Calculated properties

r²SCAN + one-dimensional multiphonon theory with HSE06 coupling run on diamond cubic Si, Si interstitial neighboring a substitutional Bi impurity, μ_tot(q = +2) = 1 μB, μ_tot(q = +1) = 0 μB, q = +1 in a metastable atomic configuration (remark: one charge is never the lowest (negative U); it has rearranged away from the named sites; the pair isn't bound at some charges; such values missed their lab check badly, and real capture can be far faster) finished: direct multiphonon hole capture cross-section at 300 K, charge state +1 = 7.2e-17 cm²